First-principles data

PdGaGe (space group F-43m) by anisotropic Eliashberg theory in r2SCAN => anisotropic Eliashberg Tc (r2SCAN) 3.0 K
cubic PdSrSi (space group P2_13) by r2SCAN meta-GGA => width of the hyperbolic energy window 0.00 eV, CIELAB chroma C*ab 2, CIELAB L* 77, redness (a*) -2, CIELAB yellow-blue coordinate b* -1, minimum principal-axis plasma energy ħω_p,min 2.56 eV
Ba4SnS4F4 (space group I-42m) by r2SCAN meta-GGA => calculated VBM–CBM gap 3.11 eV
monoclinic calcium selenite (space group P2_1/m) by r2SCAN+rVV10 => V/N 13.5 Å³/atom
tetragonal MgLa2O4 (space group I4/mmm) by PBE0 => PBE0 band gap 4.55 eV
rhombohedral SnMgAc2O6 (space group R-3) by r2SCAN, averaged at 300 K => avg. mh* 1.76 m0
orthorhombic Ga4P3SCl (space group Pmn2_1) by r2SCAN+D4, averaged at 300 K => avg. mh* 0.33 m0
MgIn2Te3 (space group P3m1) by r2SCAN+rVV10 => total magnetic moment per atom 0.00 μ_B/atom